Computed values

DFT-HSE06 predicts that ZrHf2Al4 (I4/mmm) has a density of states within about 0.2 eV of the Fermi level of 0.421 states/eV per atom.
HSE06+D3 predicts that C10H4O2Se4 (P-1, No. 2) has a density of 2.662 g/cm³, a mean distance to the nearest neighbour of 1.374 Å, a lattice constant a of 7.453 Å, a lattice constant b of 8.328 Å, a lattice constant c of 10.05 Å and a mean distance from the Se site to its first shell of neighbours of 2.184 Å.
PET-OMAD-S (machine-learned potential) predicts that Mg2Pt4B (Cmmm) has a lowest optical phonon at the zone centre (negative if imaginary) of -33.06 cm⁻¹.
DFT-r2SCAN predicts that BeCuGaS3 (Cc, No. 9) has a volume of 17.1 Å³ per atom.